First-principles data

formula	space group	theory	E$_{form}$ [eV per atom]
trigonal As$_{2}$Na$_{2}$Sn	P$\bar{3}$m1, trigonal	PET-OMat-S (machine-learned potential)	-0.14